Calculations on Y on Sn's site in alpha-SnO (P4/nmm) (with the pure elements as reservoirs) with rev-vdW-DF2 with HSE06 band edges (remark: an unsure finite-size correction; not checked against measurements) yield a formation energy with Fermi level in mid gap of -3.43 eV and a most stable charge with Fermi level in mid gap of 1 e. With r2SCAN with HSE06 band edges, we obtain for Fe at the C position (Fe_C) in zinc-blende silicon carbide (atoms exchanged with reservoirs of the pure elements) (remark: not checked against measurements) a formation energy with Fermi level in mid gap of 4.96 eV and a most stable charge with Fermi level in mid gap of 1 e.